compound, space group, theory, ΔEf [eV/atom], experimental value
orthorhombic Cs2O2, Immm, r²SCAN+rVV10, -1.23, "formation enthalpy -497.87 kJ/mol, or -1.29 eV/atom (298.15 K)"
rhombohedral RbSc(SeO3)(SeO4), R-3m, DFT (r2SCAN), -1.76, -
orthorhombic RhIrGe2, Pmn2_1, DFT (r2SCAN), -0.46, -
trigonal Li2CrO2F, P-3m1, r²SCAN+U, -2.67, -
LiMnAlO4, Imma, r²SCAN+U, -2.58, -
C8H23Cl2N3V, Cc, r²SCAN+rVV10, -0.32, -
K2TlLaCl6, P21/c, r²SCAN+rVV10, -2.27, -
tetragonal IrPdPt6, P4/mmm, DFT (r2SCAN), 0.02, -
trigonal KTlTiF6, P312, DFT (r2SCAN), -3.22, -
orthorhombic FePtCu, Imm2, DFT (r2SCAN), -0.21, -
orthorhombic K4SnO3, Pbca, DFT (r2SCAN), -1.48, -
orthorhombic RbLa2Br7, Cmmm, r²SCAN+rVV10, -2.16, -
tetragonal CaPd2AsP, I4mm, DFT (r2SCAN), -0.85, -
monoclinic Cs2LaBiSe4, P2/m, r²SCAN+rVV10, -1.51, -
monoclinic Y4SiAsS2, P2/m, DFT (r2SCAN), -1.85, -
monoclinic Y3Rh7As4, C2/m, DFT (r2SCAN), -0.99, -
trigonal KAgFe2Cl8, P-3m1, r²SCAN+U+rVV10, -1.14, -
tetragonal UFe4Al8, I4/mmm, DFT (r2SCAN), -0.31, -
monoclinic Rb3Y2TiTe6, C2/m, r²SCAN+rVV10, -1.43, -
monoclinic RbCuMnBr6, C2, r²SCAN+U+rVV10, -0.95, -
SrMg3Rh, Pm-3m, DFT (r2SCAN), -0.26, -
CsAgCuCl4, P21/m, r²SCAN+rVV10, -1.18, -
tetragonal Tb5Ga3, I4/mcm, DFT (r2SCAN), -0.59, -
triclinic K2Sb2TeS3, P1, r²SCAN+rVV10, -0.78, -
Lu2MgWO6, P1, r²SCAN+U, -3.09, -
triclinic C14H14BrN, P-1, r²SCAN+rVV10, 0.00, -
tetragonal Mg2Ni2RhZn5, P4/mbm, DFT (r2SCAN), -0.28, -
tetragonal ordered Ba0.75Ca0.25Mg, P4/mmm, DFT (r2SCAN), -0.05, -
Sr2PdSn, Amm2, DFT (r2SCAN), -0.67, -
orthorhombic TaWB2, Pmc2_1, DFT (r2SCAN), -0.63, -
rhombohedral BaGa2I6, R3, r²SCAN+rVV10, -1.03, -
YSc2, C2/m, DFT (r2SCAN), 0.04, -